GaN (gallium nitride), complex of interstitial Li and a Mn-on-Ga substitution (Li_{i}–Mn_{Ga}), charge +1, spin 2, about C1 symmetry, nucleus: Ga with 4 N at 1.93 to 1.96 Å, 3.01 Å from the atom with the most spin; HSE06 (remark: the sign means little, as η is near 1); CQ(⁶⁹Ga) -7.48 MHz; nuclear quadrupole coupling asymmetry η 0.93